Calculated properties

Task: estimate the PBEsol ΔSCF on r2SCAN+rVV10 geometries result for a surface Hf atom (bonded to 4 O, and to O of the adsorbate; 0.8 Å below the adsorbate-free surface's top heavy atom) beside intact adsorbed MoO2Cl2 on clean m-HfO2(001) (adsorbed at a surface density of 0.95 × 10¹⁴ per cm²) (remark: its lab check passed, but had no case like this; the surface is metastable, as it has a lower form; partly dissociated, with a bond stretched by over 18%; its calibration, in a metal, may not carry over; at best metastable, as a reacted form is lower; a bond of the surface opens; less sure for a transition metal in a compound).
Answer: hafnium 4f7/2 ionisation energy referred to the adsorbate-free surface's vacuum level after calibration against a single measured line 21.65 eV

Q: What does HSE06 on r2SCAN geometries give for a Zn atom (bonded to 4 O; 3.77 Å from the defect) at an O vacancy holding one H (charge -1; as H on metal; the missing O was bonded to 3 In and 1 Zn; nearest metals In at 1.7 Å, Zn at 2.0 Å, In at 2.5 Å, In at 2.7 Å and In at 2.8 Å) in low-density a-InGaZnO4 (ρ = 5.53 g/cm³) (remark: such values missed their lab check; a learned potential made the glass; it may ionize in a larger cell; metals trap two of the electrons, and in HSE06 such forms are almost never as stable as charge +1; the sign means little, as η is near 1)?
A: The nuclear quadrupole coupling constant C_Q of ⁶⁷Zn is -21.8 MHz.

Task: estimate the scalar-relativistic r2SCAN result for the Na + Si system (two neutral atoms in free space) (pair potential normalized to the Coulomb repulsion of the bare nuclei, lowest electronic state obtained) (remark: not checked against measurements).
Answer: V(r)/[Z₁Z₂e²/(4πε₀r)] at a separation of 0.1 Å 0.516, V(r)/[Z₁Z₂e²/(4πε₀r)] at a separation of 0.125 Å 0.453, V(r)/[Z₁Z₂e²/(4πε₀r)] at a separation of 0.15 Å 0.402, V(r)/[Z₁Z₂e²/(4πε₀r)] at a separation of 0.2 Å 0.319, V(r)/[Z₁Z₂e²/(4πε₀r)] at a separation of 0.25 Å 0.252 and V(r)/[Z₁Z₂e²/(4πε₀r)] at a separation of 0.3 Å 0.200

Task: estimate the ωB97M-V/SMD//B3LYP-D4 result for F⁻ attack on the germanium model cluster GeH(GeH3)F-GeH3 with Ge–Ge bond rupture in aqueous solution (associative attack at 1 molar etchant, with 3 more water molecules included explicitly) (remark: this method missed its lab check; a structure keeps a stray imaginary mode).
Answer: ΔE_elec of INT2 (bond broken, new group on the center) vs. separated reactants 49.6 kJ/mol

Task: estimate the HSE06 ΔSCF on r2SCAN+rVV10 geometries result for an In atom (in C2H6InO3; bonded to 2 C, and to O of the surface) of the adsorbed product of the step O-InMe2* + O3 → O-InMe(CH2-OOOH)* (earlier: InMe3 binds at O-H and loses Me as CH4) on (101) surface of α-cristobalite SiO2 with a single-silanol density of 4.9 nm⁻² (adsorbed at a surface density of 0.61 × 10¹⁴ per cm²) (remark: not checked against measurements; the product may have lower forms).
Answer: In 3d5/2 binding energy shift relative to In bonded to 3 C in gas-phase trimethylindium 0.32 eV

Q: What does HISS + transition-state theory with a kT/h prefactor give for O-vacancy defect near the interface of an amorphous Al2O3 film on amorphous InGaZn4O7 (0.4 Å into the amorphous Al2O3 from interface 2, total charge +1, reaction: H in the O vacancy → the vacancy + H on a nearby anion) (remark: one path at one site in one model; not checked against measurements)?
A: The log10 of the forward rate constant (s⁻¹) from the ZPE-corrected barrier at 125 °C is -4.1, the log10 of the forward rate constant (s⁻¹) from the ZPE-corrected barrier at 400 °C is 3.1, the log10 of the backward rate constant in s⁻¹, including ZPE correction, at 125 °C is 5.0 and the log10 of the backward rate constant in s⁻¹, including ZPE correction, at 400 °C is 8.5.

Task: estimate the transition-state theory on optB88-vdW//r2SCAN+rVV10 result for the reaction Hf(NMe2)4 → Hf(NMe2)3* + NMe2* (Hf(NMe2)4 = tetrakis(dimethylamido)hafnium) at a full inhibitor layer of 3-hexyne (bound by hexyne → C6H9* + ½ H2; 3.0 per nm²), less one molecule per cell, on Pt(111) (clean surface) (at a gas pressure of 10 Pa, in a 1.67 nm² simulation cell) (remark: not checked against measurements; an unconfirmed saddle; the product can fall back, so it assumes a further step that takes 1 s; with estimated vibrations).
Answer: log10(r_net / s⁻¹) per site at 150 °C, competing reactions neglected -23.6, log10(r_net / s⁻¹) per site at 250 °C, competing reactions neglected -22.6 and log10(r_net / s⁻¹) per site at 350 °C, competing reactions neglected -21.9

Task: estimate the CCSD(T)//ωB97X-D3(BJ) result for the gas-phase ion-pair formation e⁻ + BH3(thf) → BH2(thf)⁺ + H⁻ + e⁻ (thf: tetrahydrofuran) (remark: not checked against measurements).
Answer: reaction threshold energy from thermochemistry at 0 K 8.26 eV

Task: estimate the DFT-HSE06 result for the Sn(Sc) defect in bixbyite Sc2O3 (Wyckoff 8a site, 6-fold coordinated by O, mean neighbour distance 2.12 Å) (remark: the host's gap may be too narrow; this method missed its lab check).
Answer: (-/+) level relative to the valence band maximum 4.43 eV and (-/+) level's depth below the conduction band minimum 1.28 eV

Task: estimate the DFT-HSE06 result for the C(i)-Sb(Si) associate in Si (charge +2, spin 1/2, about Cs symmetry, nucleus: Si with 1 C at 1.77 Å and 2 Si at 2.29 Å, 1.77 Å from the atom with the most spin) (remark: the isotropic part lacks core polarization).
Answer: ²⁹Si Fermi contact term 38.2 MHz and axial spin-dipolar term b of the ²⁹Si A-tensor (A∥ = a_iso + 2b) 0.22 MHz

Task: estimate the PBE0-D3(BJ)/SMD//B3LYP-D4 with no outer waters result for the aqueous conversion of [Cd(C5H7O2)(H2O)5]⁺ (pentagonal bipyramidal, singlet, ligand bound by 2 carbonyl O) to [Cd(C5H7O2)(H2O)4]⁺ (octahedral, singlet, ligand bound by 2 carbonyl O) (balanced by liquid water; ligand, in any protonation state: acetylacetonate) (remark: not checked against measurements).
Answer: standard free energy change ΔG° at 25 °C -23.8 kJ/mol

Q: What does optB88-vdW//rev-vdW-DF2 give for the reaction CH3NH* → CH3* + NH* on W(110) (remark: the same calculation in rev-vdW-DF2 missed its lab check)?
A: The activation energy from the adsorbed reactant is 1.31 eV.

Q: What does transition-state theory on rev-vdW-DF2//r2SCAN+rVV10 give for the reaction Cl* + H* → HCl(g) (recombinative desorption) at an adatom and the nearest rest atom (Ge-Cl and Ge-H) on otherwise clean Si(111)-2×2 with adatoms (1.54 nm² cell) (remark: r2SCAN+rVV10 missed its lab check on barriers)?
A: The log10 of the rate constant in s⁻¹ at 400 °C is 1.2, the log10 of the rate constant in s⁻¹ at 600 °C is 4.0, the log10 of the rate constant in s⁻¹ at 800 °C is 5.8 and the log10 of the rate constant in s⁻¹ at 1000 °C is 7.0.

Task: estimate the LAK on r2SCAN geometries result for a Ga atom (neighbours O at 1.85, 1.89 and 1.93 Å; H at 1.69 and 1.81 Å; nearest metal Ga at 3.15 Å; 1.57 Å from the defect) at an O vacancy holding two H (charge 0; as two H on metals; the missing O was bonded to 3 Ga; nearest metals Ga at 1.6 Å, Ga at 1.8 Å, Ga at 2.7 Å, Ga at 2.8 Å and Ga at 3.4 Å) in Ga2O3 in the amorphous state (remark: such values missed their lab check; a learned potential made the glass).
Answer: gallium-71 quadrupolar coupling C_Q -13.7 MHz and EFG asymmetry parameter η 0.28

Q: What does r2SCAN + spin-orbit coupling + Boltzmann transport with a constant mean free path give for ZrPtGa (space group P-62m, No. 189) (at the r2SCAN equilibrium geometry) (remark: the same calculation in r2SCAN missed its lab check; so anisotropic that a polycrystal's value can lie far from the mean; numerically unsure, as it hardly conducts in one direction)?
A: The weak-field ordinary Hall coefficient at 295 K with the magnetic field along the a axis is 0.134 ×10⁻¹⁰ m³/C, the low-field ordinary Hall coefficient R_H at 295 K for B ∥ c is -12.3 ×10⁻¹⁰ m³/C and the ordinary R_H at 295 K (low-field limit, directional average, negative if electron-like) is -3.99 ×10⁻¹⁰ m³/C.

Task: estimate the ωB97X-D3(BJ) result for the transition state of the gas-phase ligand exchange IrCp(CO)2 + Al(CH3)3 → Ir(CH3)(CO)2 + Al(CH3)2Cp (singlet PES, step 1/2).
Answer: distance between the Al and C atoms that become bonded in the reaction 2.48 Å and Mayer bond order of the Al–C bond formed in the reaction 0.28

Q: What does DFT-PBEsol give for Bi-substituted anatase TiO2 with 2 Bi on the Ti sublattice and 1 vacancy on the O sublattice per 8 f.u. (lowest-energy configuration found, relaxed to zero stress, space group P-1, parent anatase axes with a ≤ b) (remark: not checked against measurements; the anatase cell is probably only metastable)?
A: The a is 3.745 Å, the lattice parameter b is 3.889 Å, the lattice constant c is 10.417 Å, the volume per f.u. is 37.83 Å^3 and the maximum angular distortion of the unit cell from 90° is 4.3 °.

Q: What does r2SCAN+rVV10 give for a surface Ru atom (bonded to 6 Al and 4 Ru, and to O and Si of the adsorbate; 0.2 Å above the adsorbate-free surface's top heavy atom) beside reacted Si(OEt)4 (split into C6H15O3Si (on Al and Ru) and C2H5O (on Al and Ru)) on bare (110) face of RuAl (adsorbed at a surface density of 1.00 × 10¹⁴ per cm²) (remark: other products may be lower)?
A: The Ru-Al bond length (min) is 2.53 Å, the Ru-Al bond length (max) is 2.74 Å, the shortest Ru–Ru bond length is 2.88 Å, the maximum Ru–Ru bond length is 3.09 Å, the surface–adsorbate Ru–O bond length is 2.28 Å and the surface–adsorbate Ru–Si bond length is 2.35 Å.

Task: estimate the r2SCAN-D4//ωB97X-D3(BJ) result for the gas-phase dissociative electron attachment e⁻ + SiF3(NMe2) → SiF3 + NMe2⁻ (remark: not checked against measurements).
Answer: reaction threshold energy from thermochemistry at 0 K 3.77 eV

Task: estimate the DFT-HSE06 result for the Br(O) defect in α-Al2O3 (total spin moment of 2 μB in the +3 charge state and 1 μB in the +2 charge state) (remark: one charge is never the lowest (negative U); the spin is unsure; such barriers missed their lab check, and real ones can be far lower).
Answer: classical barrier to hole trapping by the defect in charge state +2, from configuration-coordinate curves 0.09 eV and Marcus barrier for hole capture in charge state +2 0.08 eV

Task: estimate the PBEsol on r2SCAN+rVV10 geometries result for a substrate-free ZrO2 film 6 cation layers thick, cut parallel to the (100) plane of the monoclinic P21/c crystal (biaxial strain ε = +1.5%, bare surfaces) (remark: not checked against measurements).
Answer: surface energy (mean of both faces, relative to the equally strained crystal) 1.55 J m⁻², formation energy from unstrained monoclinic (P21/c) bulk 480.6 meV per cation, parent-crystal energy at the film's strain, referenced to the bulk monoclinic P21/c phase at zero strain 22.0 meV per cation and absolute electrostatic potential energy difference between the vacuum regions on either side of the slab 0.00 eV

Task: estimate the DFT-HSE06 result for the Ba(C) defect in diamond (C).
Answer: nearest-neighbour Ba–C distance, charge state -1 2.00 Å, distance of the Ba atom from the lattice site, charge -1 0.20 Å, nearest-neighbour Ba–C distance, charge state -2 2.08 Å and distance of the Ba atom from the lattice site, charge -2 0.04 Å

Q: What does BEEF-vdW on rescaled rev-vdW-DF2 geometries give for one O atom filling a single Ti vacancy 1.0 Å beneath the Si-terminated (111) facet of TiSi2 (C54) (c > b > a cell setting, O does not stay on the site when relaxed) (remark: the same calculation in rev-vdW-DF2 missed its lab check on pure metals; the clean surface is partly reconstructed)?
A: The ΔE for host + H2O(g) → host with O replacing one Ti + H2(g) + Ti(s) is 1.30 eV and the segregation energy E_seg with respect to the same type of site at a depth of 4.7 Å (negative if this site is favoured) is -2.40 eV.

Q: What does transition-state theory on optB88-vdW//r2SCAN+rVV10 give for the reaction AlMe2(OiPr) → AlCH3* + CH3* + C3H7O* (in which further bonds part too; AlMe2(OiPr) = isopropoxodimethylaluminium) on Co(0001) (clean surface) (at a gas pressure of 10 Pa, in a 0.84 nm² simulation cell) (remark: r2SCAN+rVV10 missed its lab check on sticking probabilities; a higher saddle may lie on the way; a lower path may exist; other bonds change too; with estimated vibrations)?
A: The decadic logarithm of the rate coefficient in s⁻¹ for reaction out of the adsorbed state at 250 °C is 3.2.